Calculated properties

Q: What does r²SCAN+rVV10 + harmonic transition-state theory on rescaled r²SCAN geometries and vibrations give for C migration by the interstitial mechanism in TiAl3 (I4/mmm) (in the fastest direction, nearly isotropic) (remark: not checked against measurements)?
A: The log10 of the diffusivity in m²/s (100 °C) is -35.4, the log10 of the diffusivity in m²/s (400 °C) is -22.2, the log10 of the diffusivity in m²/s (800 °C) is -15.9, the activation energy of diffusion (Arrhenius slope at 400 °C) is 2.21 eV and the log10 of the diffusion prefactor D0 in m²/s (400 °C) is -5.6.